Simulation summary

* Cr3Rh4 [C2/m], (001) surface, 11.6 Å film: DFT (r2SCAN) E_vac − EF 4.10 eV
* In3 Ir2 Ti3(10-10) surface [P-62m], 6.3 Å thick film: BEEF-vdW E_vac − EF 4.41 eV
* As1 Ta1 Te1(001) surface [Immm], 19.3 Å thick film: DFT (r2SCAN) E_vac − EF 4.91 eV
* Pd3 Ti2(110) surface [Cmcm], 4.4 Å thick film: DFT (PBEsol) E_vac − EF 4.01 eV
* Ag1 In5 Mg4(110) surface [P4/mmm], 4.5 Å thick film: DFT (r2SCAN) E_vac − EF 3.98 eV
* Ca2 Cu1 Ni1 Sn4(010) surface [Amm2], 10.9 Å thick film: DFT-LDA E_vac − EF 4.00 eV
* ZrTa8Nb2, (001) film, about 7 Å thick (on the ordered crystal's own axes): hybrid DFT (HSE06) E_vac − EF 3.84 eV
* Ca2W2N5 [C2/m], (001) surface, 11.4 Å film: DFT (PBEsol) E_vac − EF 2.94 eV
* Ag1 Ga2 Pd8(110) surface [C2/m], 11.4 Å thick film: DFT-LDA E_vac − EF 4.87 eV
* Bi1 Zr8(001) surface [I4/mmm], 8.4 Å thick film: r2SCAN+SOC E_vac − EF 3.56 eV
* Pd1 Ti5(110) surface [P4/mmm], 8.2 Å thick film: DFT (PBEsol) E_vac − EF 3.96 eV
* C2 Si1 Ta1(010) surface [Cm], 4.9 Å thick film: SOGGA E_vac − EF 4.51 eV
* Pt2 Rh1 Zn1(11-20) surface [R-3m], 9.6 Å thick film: HISS (remark: doubtful) E_vac − EF 4.70 eV
* Ag3 Cu1(0001) surface [P6₃/mmc], 9.1 Å thick film: DFT (r2SCAN) E_vac − EF 4.47 eV
* Ti4Fe [I4/m], (100) surface, 14.1 Å film: hybrid DFT (HSE06) E_vac − EF 3.82 eV
* MgSc2Se [R-3m], (11-20) surface, 5.4 Å film: DFT (r2SCAN) E_vac − EF 3.20 eV
* Ni3Si4 [C2/m], (001) surface, 9.0 Å film: HISS E_vac − EF 4.45 eV
* Ba1 Ca8 Sr4(001) surface [C2/m], 16.4 Å thick film: DFT (r2SCAN) E_vac − EF 2.52 eV
* Cr1 Ir1 Mn1 Si1(110) surface [F-43m], 4.1 Å thick film: PBEsol+SOC E_vac − EF 4.48 eV
* Au2CuZn4 [R-3m], (0001) surface, 20.4 Å film: BLYP (remark: doubtful) E_vac − EF 3.97 eV
* ScInAl [P-6m2], (11-20) surface, 11.6 Å film: DFT (PBEsol) E_vac − EF 4.26 eV
* Au1 In1 La3 Mg2 Pt2(010) surface [Amm2], 6.6 Å thick film: HISS E_vac − EF 2.81 eV
* SrPtIn [P213], (001) surface, 7.0 Å film: vdW-DF3-opt1 E_vac − EF 3.94 eV
* Fe1 Pt5(110) surface [P4/mmm], 5.8 Å thick film: DFT (PBEsol) E_vac − EF 5.54 eV